Compound & Space group & Case & Method & Remark & Result \\
\hline
tetragonal TaMoN & #129 & N-site Se, 25% Se & GGA-PBEsol & - & average DOS within approximately ±0.4 eV of the Fermi level 0.338 states/eV per atom \\
tetragonal Nb$_{3}$Au$_{2}$ & #139 & Au-site Ir, 10% Ir & DFT-LDA & - & average DOS within approximately ±0.4 eV of the Fermi level 0.705 states/eV per atom \\
LaHfNbN3 & P21/m & neutral Hf-on-Nb antisite, 24-atom cell & HSE06 hybrid DFT & - & average DOS within approximately ±0.4 eV of the Fermi level 0.229 states/eV per atom \\
TiV8Mo3 & P3m1 & Nb substituting for V (site 1 of 4), 1 in 24 & r2SCAN meta-GGA & - & average DOS within approximately ±0.4 eV of the Fermi level 0.739 states/eV per atom \\
trigonal AuAg$_{8}$In$_{3}$ & #156 & neutral In on the Au site, 48-atom cell & HSE06 hybrid DFT & doubtful & average DOS within approximately ±0.4 eV of the Fermi level 0.209 states/eV per atom \\
orthorhombic Ni$_{8}$Ge$_{3}$Si & #44 & neutral vacancy on the Ni sublattice (site 2 of 5), 36-atom cell & r²SCAN+rVV10 & - & average DOS within approximately ±0.4 eV of the Fermi level 0.526 states/eV per atom \\
hexagonal Ti$_{4}$AgC$_{3}$ & #194 & - & WC & - & average DOS within approximately ±0.4 eV of the Fermi level 0.475 states/eV per atom \\
NbSn$_{2}$S$_{6}$ & - & Sn-site Al in a sheet, 1 in 8 & DFT-LDA & - & average DOS within approximately ±0.4 eV of the Fermi level 0.249 states/eV per atom \\
monoclinic Bi$_{4}$P$_{4}$TeS$_{3}$ & #6 & - & BEEF-vdW & - & average DOS within approximately ±0.4 eV of the Fermi level 0.116 states/eV per atom \\
rhombohedral Y$_{3}$Sc$_{2}$ & #166 & - & SOGGA11 & - & average DOS within approximately ±0.4 eV of the Fermi level 1.731 states/eV per atom \\
Ag4Al5 & C2/m & neutral Al vacancy (next to 6 Ag and 6 Al), 27-atom cell & GGA-PBEsol & - & average DOS within approximately ±0.4 eV of the Fermi level 0.280 states/eV per atom \\
AuCu7Sn8 & P2/m & In substituting for Sn (site 3 of 3), 1 in 16 & HSE06 hybrid DFT & - & average DOS within approximately ±0.4 eV of the Fermi level 0.279 states/eV per atom \\
monoclinic Sc$_{3}$SnO & #12 & Sn-site Mn, 1 in 6 & GGA-PBEsol & - & average DOS within approximately ±0.4 eV of the Fermi level 0.757 states/eV per atom; spin polarisation of the electronic states near the Fermi level -5.62 %; net magnetic moment of the simulation cell (spin only) 0.453 μB; maximum local spin moment 2.519 μB \\
NbSe2 & P63/mmc & N substituting for Se (site 1 of 2), 3.12% N & r²SCAN+D3(BJ) & doubtful: the cells may differ in a second way, such as a distortion that only some of them made, so their differences needn't come from the stated change & average DOS within approximately ±0.4 eV of the Fermi level 0.544 states/eV per atom \\
NbCo3Ni3Al & Amm2 & Sn substituting for Al, 1 in 4 & mBEEF & - & average DOS within approximately ±0.4 eV of the Fermi level 0.633 states/eV per atom; spin polarisation of the electronic states near the Fermi level -33.10 %; net magnetic moment of the simulation cell (spin only) 15.29 μB; maximum local spin moment 1.413 μB \\
monoclinic MgSn$_{2}$HgTe$_{4}$ & #10 & neutral vacancy on the Sn sublattice (site 2 of 2), 32-atom cell & HSE06 hybrid DFT & - & average DOS within approximately ±0.4 eV of the Fermi level 0.205 states/eV per atom \\
monoclinic Hf$_{3}$Fe$_{8}$Sn & #8 & - & GGA-PBEsol & - & average DOS within approximately ±0.4 eV of the Fermi level 0.819 states/eV per atom; spin polarisation of the electronic states near the Fermi level -4.25 %; maximum local spin moment 1.826 μB \\
Sc5Ir6Sn & C2/m & Ti substituting for Sc (site 2 of 3), 1 in 10 & rev-vdW-DF2 & - & average DOS within approximately ±0.4 eV of the Fermi level 0.337 states/eV per atom \\
orthorhombic Nb$_{2}$PdPtGe$_{2}$ & #26 & - & GGA-PBEsol & - & average DOS within approximately ±0.4 eV of the Fermi level 0.620 states/eV per atom; VRH shear modulus G 69.31 GPa; Young's modulus (Voigt–Reuss–Hill average) 187.1 GPa; highest phonon frequency at q = 0 for the cell used in the calculation 273.9 1/cm; mixing enthalpy with respect to Pnma NbPtGe and Pnma NbPdGe -4.995 meV/atom; Voigt-Reuss-Hill Poisson ratio ν$_{VRH}$ 0.350 \\
SnNi3S2Se2 & C2 & neutral S vacancy, 32-atom cell & TM & - & average DOS within approximately ±0.4 eV of the Fermi level 0.825 states/eV per atom \\
monoclinic Ba$_{3}$Zn$_{4}$Si$_{4}$ & #12 & Zn-site Al (4-fold site), 1 in 12 & HSE06 hybrid DFT & - & average DOS within approximately ±0.4 eV of the Fermi level 0.239 states/eV per atom \\
Sc2Au2Zn3 & C2/m & neutral Sc-on-Zn antisite (6-fold site), 28-atom cell & r2SCAN meta-GGA & - & average DOS within approximately ±0.4 eV of the Fermi level 0.494 states/eV per atom \\
Sn2Si5C4Ge3 & P1 & neutral C vacancy (site 4 of 4), 28-atom cell & r2SCAN meta-GGA & - & average DOS within approximately ±0.4 eV of the Fermi level 0.183 states/eV per atom \\
orthorhombic MnSnSb$_{2}$O$_{8}$ & #65 & - & OFR2 & not the ground state & average DOS within approximately ±0.4 eV of the Fermi level 0.165 states/eV per atom; spin polarisation of the electronic states near the Fermi level 82.72 %; maximum local spin moment 4.303 μB \\
cubic Ir$_{4}$Cu$_{3}$O$_{12}$ & #204 & Cu-site Mn, 1 in 6 & HSE12 & doubtful: the cell isn't fully relaxed & average DOS within approximately ±0.4 eV of the Fermi level 0.141 states/eV per atom; spin polarisation of the electronic states near the Fermi level -99.52 %; net magnetic moment of the simulation cell (spin only) 18 μB; maximum local spin moment 3.502 μB \\
Y2Pt4InGa & P-3m1 & Zn substituting for Pt (next to 3 Ga, 4 Pt and 4 Y), 25% Zn & HSE06 hybrid DFT & - & average DOS within approximately ±0.4 eV of the Fermi level 0.355 states/eV per atom \\
hexagonal Mg$_{3}$Ir$_{2}$RhIn$_{3}$ & #189 & neutral In on the Ir site, 27-atom cell & r²SCAN+SOC & - & average DOS within approximately ±0.4 eV of the Fermi level 0.435 states/eV per atom \\
Ag3Br2Cl2 & P-1 & - & HSE06 hybrid DFT & - & average DOS within approximately ±0.4 eV of the Fermi level 0.251 states/eV per atom \\
trigonal TaMo$_{3}$S$_{7}$Te & #156 & neutral vacancy on the Mo sublattice (site 1 of 3), 36-atom cell & r²SCAN+SOC & - & average DOS within approximately ±0.4 eV of the Fermi level 0.322 states/eV per atom \\
tetragonal Nb$_{3}$Si$_{2}$ & #127 & - & r2SCAN meta-GGA & - & average DOS within approximately ±0.4 eV of the Fermi level 0.547 states/eV per atom \\
triclinic Pt$_{5}$Cu$_{6}$ & #1 & neutral Cu on the Pt site (site 4 of 5), 33-atom cell & GGA-PBEsol & - & average DOS within approximately ±0.4 eV of the Fermi level 0.677 states/eV per atom \\
Ba2AgZn3Sb4 & C222 & Sn substituting for Sb (site 1 of 3), 1 in 12 & HISS & - & average DOS within approximately ±0.4 eV of the Fermi level 0.183 states/eV per atom \\